Calculated properties

DFT-HSE06 run on TiMnS₄ (P2/m) finished: magnetization M = 0.50 μ_B/atom